BaMgMnTe₃ (space group Cmcm)
functional: r²SCAN+rVV10
electron effective mass m*: 0.57 m_e

Sc6PSe2S3 (space group C2/m)
functional: DFT-r2SCAN
L* (CIELAB colour): 61
a*: 19
b*: 34
colour coordinate C* (CIELAB): 39

tetragonal germanium monophosphide
functional: DFT-r2SCAN
400–700 nm absorption cross section per volume of a sphere in water in the small-particle limit: 8.6 μm²/μm³
700–1350 nm absorption cross section per volume of a sphere in water in the small-particle limit: 3.0 μm²/μm³

La₃Ag₄In₂ (space group C2/m)
functional: DFT-r2SCAN
intraband plasma frequency: 3.23 eV
root-mean-square Fermi velocity: 3.65 ×10⁵ m/s
ρλ: 19.2 ×10⁻¹⁶ Ω m²
lowest free-carrier plasma energy: 2.69 eV
maximum plasma energy ħω_p: 3.52 eV
ρλ along the most favorable axis: 16.8 ×10⁻¹⁶ Ω m²

TiCrFeAl (space group F4̄3m)
functional: DFT-r2SCAN
formation enthalpy: -0.27 eV per atom

YMg2Ag2 (space group P-3m1)
functional: DFT-r2SCAN
reflectance dip wavelength: 390 nm
R_min at the reflectivity dip: 45 %

C₂₀H₃₆Sn₂ (space group P1̄)
functional: r²SCAN+rVV10
V_zz(Sn): 11.4 ×10²¹ V/m²
Sn-site field-gradient asymmetry parameter: 0.40

ZnInRhO4 (space group Imma)
functional: DFT-r2SCAN
bulk modulus divided by modulus of rigidity: 2.97
longitudinal wave velocity: 6.00 km/s
shear-wave speed c_s: 2.89 km/s
average speed of sound: 3.25 km/s
θ_Debye: 425 K
minimum lattice thermal conductivity κ_min: 1.3 W/(m·K)